Simulation summary

PET-OMat-S (machine-learned potential) gives CsMgAuTe2 [Cmme] a Voigt–Reuss–Hill shear modulus of 5.91 GPa, a polycrystalline Young's modulus (Hill) of 15.50 GPa, a Poisson's ratio (Voigt–Reuss–Hill average) of 0.310, a longitudinal acoustic velocity (polycrystalline average) of 1.999 km s⁻¹, an isotropic aggregate V$_{S}$ of 1.048 km s⁻¹ and a θ$_{D}$ from the mean sound velocity of 104.2 K.

rVV10 gives GeSb2S2Te2 [R3m] a Voigt–Reuss–Hill shear modulus of 20.85 GPa, a polycrystalline Young's modulus (Hill) of 52.56 GPa, a C$_{11}$ of 82.82 GPa, a C$_{12}$ of 26.87 GPa, a C$_{13}$ of 24.06 GPa and a C$_{33}$ of 38.24 GPa.

PET-OMat-S (machine-learned potential) predicts that NbOsP [F-43m] has a Voigt–Reuss–Hill shear modulus of 69.46 GPa, a polycrystalline Young's modulus (Hill) of 187.4 GPa, a C$_{11}$ of 275.9 GPa, a C$_{12}$ of 172.5 GPa, a C$_{44}$ of 84.66 GPa and a Poisson's ratio (Voigt–Reuss–Hill average) of 0.349.

PET-MAD-S 1.6 (machine-learned potential) gives Ba$_{2}$SrCa [P4mm] a Voigt–Reuss–Hill shear modulus of 4.46 GPa, a polycrystalline Young's modulus (Hill) of 11.77 GPa, a C$_{11}$ of 11.56 GPa, a C$_{12}$ of 10.99 GPa, a C$_{13}$ of 9.32 GPa and a C$_{33}$ of 15.26 GPa.

SevenNet-0 (machine-learned potential) predicts that Ga$_{2}$Al$_{2}$P$_{3}$Sb [P3m1] has a Voigt–Reuss–Hill shear modulus of 25.81 GPa, a polycrystalline Young's modulus (Hill) of 68.88 GPa, a C$_{11}$ of 104.0 GPa, a C$_{12}$ of 51.53 GPa, a C$_{13}$ of 46.98 GPa and a C$_{33}$ of 126.1 GPa.

PET-OMat-S (machine-learned potential) predicts that YSc2Al3N6 [P-3m1] has a Voigt–Reuss–Hill shear modulus of 134.3 GPa, a polycrystalline Young's modulus (Hill) of 330.4 GPa, a C$_{11}$ of 390.8 GPa, a C$_{12}$ of 127.2 GPa, a C$_{13}$ of 79.18 GPa and a C$_{33}$ of 482.8 GPa.

PET-OMat-S (machine-learned potential) predicts that RbBiTe2 [R-3m] has a Voigt–Reuss–Hill shear modulus of 14.33 GPa, a polycrystalline Young's modulus (Hill) of 35.91 GPa, a C$_{11}$ of 45.73 GPa, a C$_{12}$ of 11.80 GPa, a C$_{13}$ of 15.99 GPa and a C$_{33}$ of 38.79 GPa.

PET-OMat-S (machine-learned potential) gives BaSrLaCa$_{3}$ [I4/mmm] a Voigt–Reuss–Hill shear modulus of 8.04 GPa, a polycrystalline Young's modulus (Hill) of 20.43 GPa, a largest normal-mode wavenumber at the simulation cell's Brillouin-zone center of 143.3 cm^-1, a formation energy referenced to the P4/mmm phases of BaSr$_{2}$Ca$_{3}$ and BaLa$_{2}$Ca$_{3}$ of 26.18 meV per atom, a Poisson's ratio (Voigt–Reuss–Hill average) of 0.270 and a longitudinal acoustic velocity (polycrystalline average) of 2.965 km s⁻¹.

DFT (LDA) predicts that Sn$_{2}$Si$_{3}$Ge$_{3}$ [Cm] has a Voigt–Reuss–Hill shear modulus of 49.33 GPa, a polycrystalline Young's modulus (Hill) of 120.5 GPa, a largest normal-mode wavenumber at the simulation cell's Brillouin-zone center of 468.1 cm^-1, a formation energy referenced to the Cm phases of SnSi$_{3}$ and SnGe$_{3}$ of -3.310 meV per atom, a Poisson's ratio (Voigt–Reuss–Hill average) of 0.221 and an empirical-model Hv of 7.449 GPa.

PET-MAD-S 1.6+D3(BJ) (machine-learned potential) gives Ca2SeF2 [I4/mmm] a Voigt–Reuss–Hill shear modulus of 32.79 GPa, a polycrystalline Young's modulus (Hill) of 83.79 GPa, a C$_{11}$ of 151.8 GPa, a C$_{12}$ of 3.63 GPa, a C$_{13}$ of 32.92 GPa and a C$_{33}$ of 122.4 GPa.

PET-OMat-S (machine-learned potential) gives BaCaMg [I4mm] a Voigt–Reuss–Hill shear modulus of 8.79 GPa, a polycrystalline Young's modulus (Hill) of 21.96 GPa, a C$_{11}$ of 21.74 GPa, a C$_{12}$ of 9.45 GPa, a C$_{13}$ of 12.08 GPa and a C$_{33}$ of 20.96 GPa.

MACE-MPA-0 (machine-learned potential) gives Ba$_{5}$Ga [P4/mmm] a Voigt–Reuss–Hill shear modulus of 7.55 GPa, a polycrystalline Young's modulus (Hill) of 19.02 GPa, a C$_{11}$ of 29.38 GPa, a C$_{12}$ of 5.31 GPa, a C$_{13}$ of 8.85 GPa and a C$_{33}$ of 16.47 GPa.

MACE-MPA-0 (machine-learned potential) gives Sr2IrSnN2 [Pmmm] a Voigt–Reuss–Hill shear modulus of 33.01 GPa, a polycrystalline Young's modulus (Hill) of 83.85 GPa, a Poisson's ratio (Voigt–Reuss–Hill average) of 0.270, a longitudinal acoustic velocity (polycrystalline average) of 3.854 km s⁻¹, an isotropic aggregate V$_{S}$ of 2.163 km s⁻¹ and a θ$_{D}$ from the mean sound velocity of 263.3 K.

DFT-PBEsol gives SnSi$_{6}$C [P$\bar{4}$2m] a Voigt–Reuss–Hill shear modulus of 45.24 GPa, a polycrystalline Young's modulus (Hill) of 117.3 GPa, a C$_{11}$ of 147.8 GPa, a C$_{12}$ of 77.28 GPa, a C$_{13}$ of 71.01 GPa and a C$_{33}$ of 135.0 GPa.

PET-OMAD-S (machine-learned potential) predicts that NaLi$_{2}$Ta$_{3}$O$_{6}$ [Cm] has a Voigt–Reuss–Hill shear modulus of 86.80 GPa, a polycrystalline Young's modulus (Hill) of 218.7 GPa, a Poisson's ratio (Voigt–Reuss–Hill average) of 0.260, a longitudinal acoustic velocity (polycrystalline average) of 5.369 km s⁻¹, an isotropic aggregate V$_{S}$ of 3.059 km s⁻¹ and a θ$_{D}$ from the mean sound velocity of 468.6 K.

PET-MAD-S 1.6 (machine-learned potential) gives NbTa$_{2}$Mo [Fm$\bar{3}$m] a Voigt–Reuss–Hill shear modulus of 37.93 GPa, a polycrystalline Young's modulus (Hill) of 104.7 GPa, a C$_{11}$ of 191.2 GPa, a C$_{12}$ of 122.9 GPa, a C$_{44}$ of 40.71 GPa and a Poisson's ratio (Voigt–Reuss–Hill average) of 0.380.

PET-OMAD-S (machine-learned potential) predicts that Y$_{2}$O$_{2}$Te [I4/mmm] has a Voigt–Reuss–Hill shear modulus of 46.42 GPa, a polycrystalline Young's modulus (Hill) of 116.9 GPa, a C$_{11}$ of 307.4 GPa, a C$_{12}$ of -13.31 GPa, a C$_{13}$ of -22.51 GPa and a C$_{33}$ of 236.4 GPa.

DFT-PBEsol gives In$_{4}$Al$_{2}$PN$_{5}$ [P3m1] a Voigt–Reuss–Hill shear modulus of 52.94 GPa, a polycrystalline Young's modulus (Hill) of 139.7 GPa, a C$_{11}$ of 198.6 GPa, a C$_{12}$ of 87.74 GPa, a C$_{13}$ of 85.41 GPa and a C$_{33}$ of 253.8 GPa.

PET-OMAD-S (machine-learned potential) predicts that MgRhZn [Amm2] has a Voigt–Reuss–Hill shear modulus of 52.63 GPa, a polycrystalline Young's modulus (Hill) of 137.3 GPa, a Poisson's ratio (Voigt–Reuss–Hill average) of 0.304, a longitudinal acoustic velocity (polycrystalline average) of 5.031 km s⁻¹, an isotropic aggregate V$_{S}$ of 2.668 km s⁻¹ and a θ$_{D}$ from the mean sound velocity of 364.8 K.

MACE-MPA-0 (machine-learned potential) predicts that RuRh2Pd [P4/mmm] has a Voigt–Reuss–Hill shear modulus of 128.7 GPa, a polycrystalline Young's modulus (Hill) of 329.0 GPa, a C$_{11}$ of 469.1 GPa, a C$_{12}$ of 102.1 GPa, a C$_{13}$ of 184.2 GPa and a C$_{33}$ of 351.8 GPa.

MACE-MPA-0 (machine-learned potential) gives Cs2RbTlPd2S4 [Cm] a Voigt–Reuss–Hill shear modulus of 10.08 GPa, a polycrystalline Young's modulus (Hill) of 26.30 GPa, a largest normal-mode wavenumber at the simulation cell's Brillouin-zone center of 312.2 cm^-1, a formation energy referenced to the Imm2 phases of CsRbPdS$_{2}$ and CsTlPdS$_{2}$ of -1.136 meV per atom, a Poisson's ratio (Voigt–Reuss–Hill average) of 0.304 and a longitudinal acoustic velocity (polycrystalline average) of 2.666 km s⁻¹.

PET-MAD-S 1.6 (machine-learned potential) predicts that Ag$_{2}$PtF$_{6}$ [R$\bar{3}$] has a Voigt–Reuss–Hill shear modulus of 8.49 GPa, a polycrystalline Young's modulus (Hill) of 23.29 GPa, a C$_{11}$ of 48.17 GPa, a C$_{12}$ of 26.23 GPa, a C$_{13}$ of 24.67 GPa and a C$_{33}$ of 31.59 GPa.

optB88-vdW gives HgPbCl6 [R-3] a Voigt–Reuss–Hill shear modulus of 9.44 GPa, a polycrystalline Young's modulus (Hill) of 25.52 GPa, a C$_{11}$ of 40.86 GPa, a C$_{12}$ of 22.87 GPa and a C$_{13}$ of 21.86 GPa.

PET-OMat-S (machine-learned potential) gives Pb$_{4}$Se$_{5}$S$_{3}$ [Cm] a Voigt–Reuss–Hill shear modulus of 14.16 GPa, a polycrystalline Young's modulus (Hill) of 36.44 GPa, a largest normal-mode wavenumber at the simulation cell's Brillouin-zone center of 242.6 cm^-1, a formation energy referenced to the Fd$\bar{3}$m phases of PbS$_{2}$ and PbSe$_{2}$ of 1.432 meV per atom, a Poisson's ratio (Voigt–Reuss–Hill average) of 0.287 and a longitudinal acoustic velocity (polycrystalline average) of 2.738 km s⁻¹.

MACE-MPA-0+D3(BJ) (machine-learned potential) gives BaLa$_{2}$S$_{4}$ [Fd$\bar{3}$m] a Voigt–Reuss–Hill shear modulus of 3.18 GPa, a polycrystalline Young's modulus (Hill) of 9.32 GPa, a C$_{11}$ of 44.31 GPa, a C$_{12}$ of 43.22 GPa, a C$_{44}$ of 8.18 GPa and a largest normal-mode wavenumber at the simulation cell's Brillouin-zone center of 273.3 cm^-1.

Stillinger-Weber (force field) predicts that Zn$_{4}$Cd$_{2}$Te$_{5}$Se [Cm] has a Voigt–Reuss–Hill shear modulus of 22.48 GPa, a polycrystalline Young's modulus (Hill) of 59.08 GPa, a largest normal-mode wavenumber at the simulation cell's Brillouin-zone center of 292.1 cm^-1, a formation energy referenced to the Cm phases of Cd$_{6}$Te$_{5}$Se and Zn$_{6}$Te$_{5}$Se of 8.305 meV per atom, a Poisson's ratio (Voigt–Reuss–Hill average) of 0.314 and a longitudinal acoustic velocity (polycrystalline average) of 3.807 km s⁻¹.

PET-OMAD-S (machine-learned potential) predicts that V3MoW [Cmcm] has a Voigt–Reuss–Hill shear modulus of 42.72 GPa, a polycrystalline Young's modulus (Hill) of 120.0 GPa, a largest normal-mode wavenumber at the simulation cell's Brillouin-zone center of 280.6 cm^-1, a formation energy referenced to the I4/mmm phases of V$_{3}$W$_{2}$ and V$_{3}$Mo$_{2}$ of 1.364 meV per atom, a Poisson's ratio (Voigt–Reuss–Hill average) of 0.405 and a longitudinal acoustic velocity (polycrystalline average) of 5.078 km s⁻¹.

PET-MAD-S 1.6 (machine-learned potential) gives PbGe2Si5 [Cm] a Voigt–Reuss–Hill shear modulus of 41.50 GPa, a polycrystalline Young's modulus (Hill) of 104.2 GPa, a Poisson's ratio (Voigt–Reuss–Hill average) of 0.255, a longitudinal acoustic velocity (polycrystalline average) of 5.323 km s⁻¹, an isotropic aggregate V$_{S}$ of 3.052 km s⁻¹ and a θ$_{D}$ from the mean sound velocity of 355.1 K.

PET-OMat-S (machine-learned potential) predicts that Ti$_{3}$MoRu$_{4}$ [P4/mmm] has a Voigt–Reuss–Hill shear modulus of 104.7 GPa, a polycrystalline Young's modulus (Hill) of 271.2 GPa, a C$_{11}$ of 384.1 GPa, a C$_{12}$ of 123.3 GPa, a C$_{13}$ of 156.2 GPa and a C$_{33}$ of 346.5 GPa.

PET-OMat-S (machine-learned potential) predicts that Ta$_{2}$W$_{2}$MoN$_{5}$ [P3m1] has a Voigt–Reuss–Hill shear modulus of 159.2 GPa, a polycrystalline Young's modulus (Hill) of 413.7 GPa, a C$_{11}$ of 584.4 GPa, a C$_{12}$ of 197.0 GPa, a C$_{13}$ of 233.7 GPa and a C$_{33}$ of 601.8 GPa.

PET-OMat-S (machine-learned potential) predicts that CsK$_{2}$AgO$_{2}$ [I4/mmm] has a Voigt–Reuss–Hill shear modulus of 7.74 GPa, a polycrystalline Young's modulus (Hill) of 21.21 GPa, a C$_{11}$ of 47.00 GPa, a C$_{12}$ of 11.70 GPa, a C$_{13}$ of 20.34 GPa and a C$_{33}$ of 46.05 GPa.

optPBE-vdW predicts that Pb$_{3}$SnS$_{2}$Se$_{2}$ [Cmmm] has a Voigt–Reuss–Hill shear modulus of 28.31 GPa, a polycrystalline Young's modulus (Hill) of 71.26 GPa, a Poisson's ratio (Voigt–Reuss–Hill average) of 0.258, a longitudinal acoustic velocity (polycrystalline average) of 3.521 km s⁻¹, an isotropic aggregate V$_{S}$ of 2.010 km s⁻¹ and a θ$_{D}$ from the mean sound velocity of 217.7 K.